Formula & Case & Theory & Remark & Result \\
\hline
clean (111) surface of copper & methoxytrimethylsilane adsorbed, 0.88 nm² of surface per supercell & r²SCAN+rVV10 & - & closest O···Cu contact, O of the molecule to Cu of the surface 2.41 Å; net Bader charge on the adsorbed molecule -0.05 e \\
SiH(NMe2)3 adsorbed on Ru(0001), with a quarter layer of O in hcp hollows (2×2) & coverage 0.99 per nm², reacted: split into SiC6H18N3 (on O) and H (on Ru), 1 Si-H bond opened & vdW-DF2 & not checked against measurements; other products may be lower & reactive chemisorption energy, gas-phase reference (negative = exothermic) -1.80 eV \\
a-Al$_2$O$_3$ slab with 7.2 surface OH per nm² & full inhibitor layer of pyridine (bound by pyridine → pyridine*), inhibitor coverage 0.9 nm⁻² (molecules), 1.11 nm² cell & r²SCAN+rVV10 & one more molecule would fit; one patch of a glass that a learned potential made; the slab has a lower form & surface coverage θ from the molecules' van der Waals radii 0.20; maximum pinhole diameter 8.3 Å; mean z$_{top}$ of the molecules above the surface 4.3 Å \\
reaction MoCp(CO)* → Mo(CO)* + (Cp)* on Mo(110) & - & rev-vdW-DF2 & this method puts whole depositions too far uphill; close to its periodic image, so may depend on the cell's size & energy of reaction with all species adsorbed separately 0.33 eV \\
fluorine-modified silicon (100) (starting surface: clean, p(2×2) asymmetric dimers, amount added: 13.5 atoms/nm²) & recoil ejection of SiF3 from the surface, SiF$_3$ with 1 Si-Si bond to the surface given 4.865 eV of translational energy straight out along the normal, its Si starting 1.24 Å under the highest atom, single run in a 1.18 nm² cell at 0 K & r²SCAN molecular dynamics & - & peak restoring force F$_{max}$ on SiF$_3$ 2.34 eV/Å; distance risen by the SiF$_3$ when the restoring force peaks 0.76 Å; outgoing polar angle θ$_{out}$ of SiF$_3$ at the point of escape 41 degrees; lateral center-of-mass kinetic energy of SiF$_3$ upon detachment from the surface 0.18 eV; kinetic part of the SiF$_3$ rovibrational energy at escape 0.16 eV; slab kinetic energy as SiF$_3$ clears the surface 1.06 eV \\
the reaction CH2OH* → HCHO* + H* on Si-terminated IrSi(011) (axes b < a < c) & - & harmonic transition-state theory on optB88-vdW//rev-vdW-DF2 & the same calculation in rev-vdW-DF2 missed its lab check on barriers & lg(k$_{fwd}$/s⁻¹) at 200 °C 8.8; lg(k$_{fwd}$/s⁻¹) at 300 °C 9.5; lg(k$_{fwd}$/s⁻¹) at 400 °C 9.9; log10 k$_b$ (s⁻¹ per site, unit coverages) at 300 °C 3.0 \\
Si-terminated tetragonal MoSi$_2$(112) with one Mo atom 1.1 Å below the surface replaced by Rh & - & rev-vdW-DF2 & this method missed its lab check on pure metals & substitutional energy of Rh at the Mo site (μ_Rh and μ_Mo from the pure solids) -0.28 eV; energy of the impurity at this site relative to the same kind of site 5.0 Å deep (negative means more stable here) -0.74 eV \\
polar orthorhombic (Pca21) HfO2 with Lu on 12.5% of the cation sites and Nb on 12.5% of the cation sites & stress-free, one quasi-random Hf24Lu4Nb4O64 cell, uniform polarization reversal through the tetragonal structure & PBEsol & not checked against measurements & polarization reversal barrier 58.6 meV per formula unit; energy of the polarization-reversed state with respect to the starting state, for a fixed dopant arrangement -1.7 meV per formula unit; spontaneous polarization P$_s$ (half the switched charge along c) 54.9 μC/cm² \\
a-SiO$_2$ slab with 4.1 surface OH per nm² & reaction [C2F3O2]* + HfCl4 → Cl* + [C2F3O2]HfCl3 at a full inhibitor layer of CF3COOH (bound by CF3COOH + OH* → C2O2F3* + H2O; 3.4 per nm²), 1.45 nm² of surface per supercell & r²SCAN+rVV10 & not checked against measurements; an unconfirmed saddle; one patch of a glass that a learned potential made; the slab has a lower form & transition-state level, with the zero of energy at the separated reactants 0.58 eV; activation barrier from the adsorbed state 1.34 eV \\
SiH3I adsorbed on Co/Si-terminated CoSi(100) & - & detailed balance with unit sticking on r²SCAN+rVV10//rev-vdW-DF2 & the same calculation in rev-vdW-DF2 missed its lab check on binding energies; some starts fell apart, so it may be short-lived; the slab's lower magnetic state isn't used & log10 of the rate constant for desorption in s⁻¹ at 200 °C -6.8; log10 of the rate constant for desorption in s⁻¹ at 300 °C -2.8; log10 of the rate constant for desorption in s⁻¹ at 400 °C 0.1 \\
bare monoclinic HfO2(-111) & reaction Hf* + 2 Al(CH3)3(g) → [2 Al in Hf's place, with 2 CH3 adsorbed]* + Hf(CH3)4(g) at a top Hf atom (originally bonded to 6 O), 1.31 nm² cell & RPBE//r²SCAN+rVV10 & not checked against measurements; a state may be metastable & ΔE$_{rxn}$ of the conversion 0.68 eV \\
amorphous In-Ga-Zn oxide (In:Ga:Zn = 2:1:1) & O atom (of a hydroxyl; neighbours Zn at 2.06 Å (which has 5 O), Ga at 2.08 Å (5 O), In at 2.12 Å (6 O); H at 0.997 Å; 1.0 Å from the defect) at interstitial H (charge +1; as a hydroxyl; nearest metals Zn at 2.5 Å, Ga at 2.5 Å, In at 2.6 Å, Ga at 2.7 Å and In at 2.8 Å) & r²SCAN with half a core hole & such values missed their lab check; a learned potential made the glass & O K-edge XAS onset shift vs. the same atom in the defect-free structure 2.28 eV; centre-of-gravity shift of the O K-edge absorption spectrum with respect to the same atom in the defect-free cell 1.21 eV \\
Ti substituting for Zr at the 180° domain wall on (010) in ferroelectric orthorhombic (Pca2_1) ZrO$_2$ & tetragonal order retained and polar layers in registry across the DW, defect charge 0, site (0, 0, 0) of the nonpolar reference cell, 1 defect/54 Å² of DW, DW propagation by intra-tetrahedral O displacement & HSE06 on r²SCAN+rVV10 geometries & not checked against measurements & overall activation energy for the domain wall to cross the defect, easier direction 0.262 eV; overall activation energy for the domain wall to cross the defect, harder direction 0.265 eV; intrinsic domain-wall motion barrier (no defect) for the same wall area 0.041 eV \\
adsorbate-free MgO(100) & recoil ejection of Mg from the surface, magnesium at a depth of 0.04 Å from the slab's highest atom, attached through 5 Mg–O bonds, recoiling perpendicularly outward, 0 K, 1.41 nm² cell & r²SCAN molecular dynamics & not checked against measurements & threshold recoil energy 12.3 eV; recoil threshold energy normalised by the frozen-atom removal energy 1.10 \\
isolated neutral C–Na diatomic system & lowest-energy state found, zero impact parameter, as a function of c.m. collision energy & scalar-relativistic PBE0 & not checked against measurements & minimum interatomic separation R$_{min}$ in a collision at 1000 eV 0.258 Å; minimum interatomic separation R$_{min}$ in a collision at 3000 eV 0.1402 Å \\
O_i in a-In-Ga-Zn-O (In:Ga:Zn = 3:2:1) & O_a–O_b peroxo species when q = 0, r(O_a–In) = 2.13, 2.27 Å, r(O_b–In) = 2.23, 2.25, 2.34 Å & DD-PBE0 & a learned potential made the glass; not checked against measurements, and a related check on crystals missed; a single hole may be bound too weakly; one site in one model & effective correlation energy U -0.70 eV \\